Simulation summary

Nb2Si2O8(SO4) (Cc) was studied in DFT (r2SCAN), where its effective e33 along the optimum direction equals 0.30 C/m2, its effective d33 along the optimum direction equals 2.3 pC/N, its largest piezoelectric shear constant d equals 5.4 pC/N, its absolute value of the hydrostatic piezoelectric charge coefficient equals 0.9 pC/N, its maximum longitudinal piezoelectric voltage coefficient g33* equals 26.4 mV m/N and its largest electromechanical coupling k_t² equals 0.6 %. Within DFT (r2SCAN), Sr2P7Br (P213) is found to have an effective e33 along the optimum direction of 1.04 C/m2, an absolute value of the hydrostatic piezoelectric charge coefficient of 0.0 pC/N, a maximum longitudinal piezoelectric voltage coefficient g33* of 142 mV m/N, a largest electromechanical coupling k_t² of 9.0 % and a maximum effective transverse piezoelectric coefficient e31,f of 1.02 C/m2. Within r2SCAN+U and HSE06, K2CoV2O7 (P-421m) is found to have an effective e33 along the optimum direction of 0.02 C/m2, an effective d33 along the optimum direction of 0.9 pC/N, a largest piezoelectric shear constant d of 3.9 pC/N, an absolute value of the hydrostatic piezoelectric charge coefficient of 0.0 pC/N, a maximum longitudinal piezoelectric voltage coefficient g33* of 15.7 mV m/N and a largest electromechanical coupling k_t² of 0.0 %. Within r2SCAN+rVV10 and PBEsol+U, AgMnInTe3 (Cm) is found to have an effective e33 along the optimum direction of 0.14 C/m2, an effective d33 along the optimum direction of 3.8 pC/N, a largest piezoelectric shear constant d of 5.0 pC/N, an absolute value of the hydrostatic piezoelectric charge coefficient of 0.7 pC/N, a maximum longitudinal piezoelectric voltage coefficient g33* of 36.1 mV m/N and a largest electromechanical coupling k_t² of 0.3 %. Within DFT (r2SCAN), BeSnAsP (I212121) is found to have an effective e33 along the optimum direction of 0.07 C/m2, an effective d33 along the optimum direction of 0.6 pC/N, a largest piezoelectric shear constant d of 1.2 pC/N, an absolute value of the hydrostatic piezoelectric charge coefficient of 0.0 pC/N, a maximum longitudinal piezoelectric voltage coefficient g33* of 5.1 mV m/N and a largest electromechanical coupling k_t² of 0.0 %. BaYSi4N7 (P63mc) was studied in DFT (r2SCAN), where its effective e33 along the optimum direction equals 0.17 C/m2, its effective d33 along the optimum direction equals 0.8 pC/N, its largest piezoelectric shear constant d equals 1.4 pC/N, its absolute value of the hydrostatic piezoelectric charge coefficient equals 0.5 pC/N, its maximum longitudinal piezoelectric voltage coefficient g33* equals 7.6 mV m/N and its largest electromechanical coupling k_t² equals 0.1 %. Within r2SCAN+rVV10 and r2SCAN, zinc telluride is found to have an effective e33 along the optimum direction of 0.06 C/m2, an effective d33 along the optimum direction of 0.9 pC/N, a largest piezoelectric shear constant d of 1.6 pC/N, an absolute value of the hydrostatic piezoelectric charge coefficient of 0.0 pC/N, a maximum longitudinal piezoelectric voltage coefficient g33* of 10.4 mV m/N and a largest electromechanical coupling k_t² of 0.0 %. Within DFT (r2SCAN), ZnSnAsP (I212121) is found to have an effective e33 along the optimum direction of 0.07 C/m2, an effective d33 along the optimum direction of 0.7 pC/N, a largest piezoelectric shear constant d of 1.4 pC/N, an absolute value of the hydrostatic piezoelectric charge coefficient of 0.0 pC/N, a maximum longitudinal piezoelectric voltage coefficient g33* of 5.5 mV m/N and a largest electromechanical coupling k_t² of 0.0 %.